DFT results

Crystal, Space group, Case, Functional, Remark, Result, observed
ZnO, F-43m, -1% uniaxial strain along [001], PBEsol on HSE06 bands+SOC, -, "electron mobility at 300 K (mean over directions) 306.9 cm²/(V s); electron mobility at 300 K (along the stress) 312.1 cm²/(V s); electron mobility at 300 K (across the stress, on average) 304.3 cm²/(V s)", "unstrained ZnO (zincite, P63mc): electron mobility 200 cm²/(V s) (lattice mobility)"
K4ZnAsP, "R3m, no. 160", -, PBE+D3, -, mean electron mass 0.24 m_e, -
antifluorite dipotassium selenide, -, -, DFT (PBEsol), -, Poisson's ratio (Hill average) 0.285; longitudinal speed of sound in a polycrystal 3.514 km/s; transverse speed of sound in a polycrystal 1.927 km/s; elastic Debye temperature 192.2 K, -
tetra-auricupride (AuCu), -, under 3 GPa pressure, DFT (PBEsol), without LO-TO splitting, top optical phonon 213 cm-1, -